the aqueous cleavage of the In-As bond of In(OH)2(H2O)-AsH2 (a cluster model of InAs) by HBr, 3 further explicit waters, etchant at 1 mol/L, its parts already together, a path on which the metal first binds the new group / ωB97M-V/C-PCM//B3LYP-D4 (remark: this method missed its lab check; the metal has fewer neighbors than in many solids, so may react far more easily than its film; the metal may hold too few waters; ωB97M-V's barriers on metals are below measured ones) / Δ‡G at 25 °C (greatest increase from the reactants or any preceding local minimum) 117.8 kJ mol⁻¹ / log10 of the reaction rate per bond in 1/s from the Eyring equation at 25 °C with the preassociated etchant complex at 1 M -7.8
reaction of SiH2(SiH3)-SiH3 with H2O2/NH3 in water (Si-Si bond oxidation, silicon cluster model), 3 further explicit waters, etchant at 1 mol/L, its parts already together, an alternative to the lowest path found, one-step oxidation / PBE0-D3(BJ)/SMD//B3LYP-D4 (remark: this method missed its lab check) / Δ‡G at 25 °C (greatest increase from the reactants or any preceding local minimum) 80.0 kJ mol⁻¹
aqueous cleavage of the Ga-O bond of Ga(OH)2(H2O)-OSi(OH)3 (a cluster model of a silicate of Ga) by acid hydrolysis with H3O⁺, 3 further explicit waters, etchant at 1 mol/L, hydrolysis / LC-ωPBE-D3(BJ)/SMD//B3LYP-D4 (remark: this method missed its lab check; the metal has fewer neighbors than in many solids, so may react far more easily than its film; the metal may hold too few waters; ωB97M-V's barriers on metals are below measured ones; forms with a further bridge, which can be much lower, were left out) / Δ‡G at 25 °C (greatest increase from the reactants or any preceding local minimum) 33.3 kJ mol⁻¹ / log10 of the reaction rate per bond in 1/s from the Eyring equation at 25 °C with 1 M etchant 7.0
aqueous oxidation of the Si-Si bond of SiH2-SiH2 in the ring SiH2(SiH2)3 (a cluster model of amorphous silicon) by H2O2, 3 further explicit waters, etchant at 1 mol/L, an alternative to the lowest path found, multistep oxidation / ωB97M-V/SMD//B3LYP-D4 (remark: this method missed its lab check) / Δ‡G at 25 °C (greatest increase from the reactants or any preceding local minimum) 117.0 kJ mol⁻¹
the aqueous oxidation of the In-As bond of In(OH)2(H2O)-AsH2 (a cluster model of InAs) by HO2⁻, 3 further explicit waters, etchant at 1 mol/L, an alternative to the lowest path found, multistep oxidation / PBE0-D3(BJ)/SMD//B3LYP-D4 (remark: this method missed its lab check; the metal has fewer neighbors than in many solids, so may react far more easily than its film; the metal may hold too few waters; ωB97M-V's barriers on metals are below measured ones) / Δ‡G at 25 °C (greatest increase from the reactants or any preceding local minimum) 97.7 kJ mol⁻¹
Si–O bond cleavage in the tin silicate cluster model Si(OH)3–OSn(OH)3 by F⁻ in aqueous solution, 3 further explicit waters, etchant at 1 mol/L, an alternative to the lowest path found, associative path / r²SCAN-D4/SMD//B3LYP-D4 (remark: this method missed its lab check; the metal has fewer neighbors than in many solids, so may react far more easily than its film; the metal may hold too few waters; forms with a further bridge, which can be much lower, were left out) / Δ‡G at 25 °C (greatest increase from the reactants or any preceding local minimum) 72.6 kJ mol⁻¹
cleavage of the Ge–H bond in the GeH2(SiH3)–H cluster model of SiGe by HF2⁻ in aqueous solution, 3 further explicit waters, etchant at 1 mol/L, direct path with no adduct / PBE0-D3(BJ)/SMD//B3LYP-D4 (remark: this method missed its lab check; ωB97M-V's barriers for Ge and SiGe are far above those from measured etch rates) / Δ‡G at 25 °C (greatest increase from the reactants or any preceding local minimum) 127.8 kJ mol⁻¹ / log10 of the reaction rate per bond in 1/s from the Eyring equation at 25 °C with 1 M etchant -9.6
the aqueous cleavage of the Zr-O bond of Zr(OH)3-OZr(OH)3 (a cluster model of ZrO2) by HCl, 3 further explicit waters, etchant at 1 mol/L, its parts already together, a path on which the metal first binds the new group / PBE0-D3(BJ)/SMD//B3LYP-D4 (remark: this method missed its lab check; the metal has fewer neighbors than in many solids, so may react far more easily than its film; the metal may hold too few waters; ωB97M-V's barriers on metals are below measured ones; forms with a further bridge, which can be much lower, were left out) / Δ‡G at 25 °C (greatest increase from the reactants or any preceding local minimum) 40.9 kJ mol⁻¹ / log10 of the reaction rate per bond in 1/s from the Eyring equation at 25 °C with the preassociated etchant complex at 1 M 5.6
the aqueous cleavage of the Si-O bond of SiF3-OB(OH)3⁻ (a cluster model of borosilicate glass) by OH⁻, 3 further explicit waters, etchant at 1 mol/L, an alternative to the lowest path found, associative path / ωB97M-V/SMD//B3LYP-D4 (remark: this method missed its lab check; continuum solvation is poor at so high a charge) / Δ‡G at 25 °C (greatest increase from the reactants or any preceding local minimum) 62.7 kJ mol⁻¹
aqueous-phase scission of the silicon–oxygen bond in Si(OSiH3)(OH)2-OH (a molecular model for SiO2) by H3PO4, 3 further explicit waters, etchant at 1 mol/L, associative path / r²SCAN-D4/SMD//B3LYP-D4 (remark: this method missed its lab check) / Δ‡G at 25 °C (greatest increase from the reactants or any preceding local minimum) 52.0 kJ mol⁻¹ / log10 of the reaction rate per bond in 1/s from the Eyring equation at 25 °C with 1 M etchant 3.7
peracetic acid-mediated oxidation of the Ge–H bond of GeH(SiH3)(OH)-H (a molecular model of SiGe) in water, 3 further explicit waters, etchant at 1 mol/L, one-step oxidation / PBE0-D3(BJ)/SMD//B3LYP-D4 (remark: this method missed its lab check; B3LYP-D4 and ωB97M-V disagree, so the saddle may be misplaced; ωB97M-V's barriers for Ge and SiGe are far above those from measured etch rates) / Δ‡G at 25 °C (greatest increase from the reactants or any preceding local minimum) 92.4 kJ mol⁻¹ / log10 of the reaction rate per bond in 1/s from the Eyring equation at 25 °C with 1 M etchant -3.4
Si–N bond cleavage by H2O, aided by H2PO4⁻(aq), in the Si(NHSiH3)2(NH2)-NH2 cluster model of silicon nitride, 3 further explicit waters, etchant at 1 mol/L, associative path / LC-ωPBE-D3(BJ)/SMD//B3LYP-D4 (remark: this method missed its lab check; ωB97M-V's Si-N barriers are far below those from measured etch rates) / Δ‡G at 25 °C (greatest increase from the reactants or any preceding local minimum) 56.6 kJ mol⁻¹ / log10 of the reaction rate per bond in 1/s from the Eyring equation at 25 °C with 1 M etchant 2.9